| Crystal | Symmetry | Method | Result |
|---|---|---|---|
| Ca3Ga4Si2 | C2/m | mBEEF | density of states N(E) averaged over approximately E_F ± 0.2 eV 0.266 states/eV per atom |
| Ti3SnO | Pm-3m | rVV10+SOC | density of states N(E) averaged over approximately E_F ± 0.2 eV 1.235 states/eV per atom; maximum atom-resolved spin moment 0.481 Bohr magnetons; maximum absolute m_orb over all atomic sites 0.011 Bohr magnetons |